PBEsol predicts that monoclinic Y3Sc2SiTe5 (space group C2/m, no. 12) (+0.8% biaxial strain in the (010) plane) has a V/N of 28.8 Å³/atom.

r2SCAN predicts that monoclinic MgBi2O6 (space group C2/m, no. 12) has a V/N of 12.0 Å³/atom.